Simulation summary

compound & case & functional & remark & isotropic ¹⁷O hyperfine constant A_iso [MHz] & electron–nuclear dipolar coupling constant T for ¹⁷O (A∥ = A_iso + 2T) [MHz] & ¹⁷O quadrupolar coupling constant CQ [MHz] & electric field gradient asymmetry parameter & spin density integrated over the atom's Voronoi cell [electrons] & site-projected net spin of s character (PAW sphere) [electrons] \\
\hline
low quartz (O₂Si) & Ga–H defect pair (Ga_{Si}–Hᵢ), charge +1, spin 1/2, about C1 symmetry, nucleus: O with 1 Si at 1.70 Å and 1 Ga at 1.91 Å, with the most spin & HSE06 & HSE06, which gave the structure, may spread the hole too far & -50.0 & -121 & -12.5 & 0.68 & 0.801 & 0.012 \\